Simulation summary

Task: estimate the r2SCAN+rVV10 result for rearranged OH-terminated amorphous InGaZnO₄ with 3.4 OH/nm² replaced by F (1.16 nm² cell) (remark: from a provisional projection; one patch of a glass that a learned potential made).
Answer: mean ICOHP of the intact back bonds to O before the modification (surface In bonded to 2 F of the added atoms) -3.18 eV and mean ICOHP of the intact back bonds to O after the modification (surface In bonded to 2 F of the added atoms) -3.25 eV